First-principles data

Within r2SCAN+rVV10, the system of one HCl molecule and an unsupported graphene layer with a naphthalene-like C10 unit cut out and each of the 8 rim atoms functionalized with one H (at the transition state for permeation) is found to have a shortest Cl(molecule)–C(sheet) distance of 3.28 Å, a Cl-H bond length in the molecule of 1.283 Å, an aperture expansion (mean in-plane nearest-neighbor displacement away from the guest) of 0.08 Å, a maximum atomic displacement in the sheet of 1.20 Å, a membrane deformation energy of 0.23 eV and a total magnetization of 0.00 μB.